At the vdW-DF3-opt2 level, a neutral vacancy on the yttrium sublattice (V$_{Y}$) (site 1 of 2) in intermetallic Y$_3$TaPt$_{12}$ (space group P4/mmm, #123) (32-atom cell) shows a N(E) within ~0.4 eV of E$_F$ of 0.613 states/eV per atom.

At the HSE level, a neutral vacancy on the boron sublattice (V$_{B}$) in platinum boride (Pt$_5$B$_2$) (space group P$\bar{1}$, #2) (28-atom cell) shows a N(E) within ~0.4 eV of E$_F$ of 0.286 states/eV per atom.

At the r2SCAN+SOC level, Ta3MoGa2C2 (space group P3m1) shows a N(E) within ~0.4 eV of E$_F$ of 0.390 states/eV per atom.

At the r2SCAN+D3(BJ)+SOC level, intermetallic NbAg$_2$ (space group P6/mmm, #191) shows a N(E) within ~0.4 eV of E$_F$ of 0.359 states/eV per atom.

At the optB88-vdW level, neutral interstitial boron (B$_{i}$) in La$_8$Si$_5$As (space group I$\bar{4}$, #82) (28-atom cell) shows a N(E) within ~0.4 eV of E$_F$ of 0.657 states/eV per atom.

According to optPBE-vdW, a neutral yttrium interstitial (Y$_{i}$) in intermetallic Y$_6$Au$_5$Sn (space group Cmmm, #65) (36-atom cell) has a N(E) within ~0.4 eV of E$_F$ of 0.735 states/eV per atom.

According to r2SCAN+SOC, a neutral vacancy on the rhenium sublattice (V$_{Re}$) (6-fold site) in rhenium phosphide (Re$_3$P$_4$) (space group P$\bar{1}$, #2) (35-atom cell) has a N(E) within ~0.4 eV of E$_F$ of 0.335 states/eV per atom.

According to r2SCAN+D4, a neutral zinc-on-silver antisite defect (Zn$_{Ag}$) (site 1 of 6) in intermetallic BaAg$_{10}$Zn$_2$ (space group P$\bar{1}$, #2) (26-atom cell) has a N(E) within ~0.4 eV of E$_F$ of 0.310 states/eV per atom.

According to r²SCAN, Ti2RuB2 (space group P4/mbm) has a N(E) within ~0.4 eV of E$_F$ of 0.232 states/eV per atom.

At the r2SCAN+rVV10 level, a neutral platinum-on-aluminum antisite defect (Pt$_{Al}$) (11-fold site) in intermetallic Co$_2$PtCu$_4$Al$_3$ (space group P3m1, #156) (30-atom cell) shows a N(E) within ~0.4 eV of E$_F$ of 0.480 states/eV per atom, an electron spin polarization in an energy window around E$_F$ of -28.48 %, a total spin magnetic moment of the cell of 10.01 μB and a largest on-site spin moment of 1.823 μB.

At the rev-vdW-DF2 level, tantalum at the titanium position (Ta$_{Ti}$) in ordered Zr$_{0.5}$Ti$_{0.5}$Se$_2$ (space group P2/m, #10) (1 in 4) shows a N(E) within ~0.4 eV of E$_F$ of 0.370 states/eV per atom.

According to GGA-PBEsol, a neutral O vacancy in CaCoTeO6 (space group P312) (27-atom cell) has a N(E) within ~0.4 eV of E$_F$ of 0.465 states/eV per atom, an electron spin polarization in an energy window around E$_F$ of -44.13 %, a total spin magnetic moment of the cell of 2.999 μB and a largest on-site spin moment of 1.597 μB.

At the MS1 level, TaTi2Mo5 (space group P42/mmc) shows a N(E) within ~0.4 eV of E$_F$ of 1.004 states/eV per atom.

According to BEEF-vdW, mercury at the aluminum position (Hg$_{Al}$) (site 2 of 3) in intermetallic Ti$_4$MoAl$_3$ (space group P4/mmm, #123) (1 in 12) has a N(E) within ~0.4 eV of E$_F$ of 0.841 states/eV per atom.

At the HSE level, tin bismuth selenide (Sn$_5$BiSe$_6$) (space group C2/m, #12) shows a N(E) within ~0.4 eV of E$_F$ of 0.284 states/eV per atom.

At the HISS level, cadmium at the copper position (Cd$_{Cu}$) in intermetallic Y$_4$RuCu$_2$Zn (space group R$\bar{3}$m, #166) (1 in 8) shows a N(E) within ~0.4 eV of E$_F$ of 0.512 states/eV per atom.